Computed values

Crystal	Space group	System	Functional	ε(0)	measured
Mg2SiO4	No. 164	+2.4% uniaxial strain along [11-20]	DFT (PBEsol)	9	unstrained Mg2SiO4 (forsterite, Pnma): static permittivity 6.22 (298 K)
BaSi6N8O	No. 44	-	DFT (PBEsol)	14	-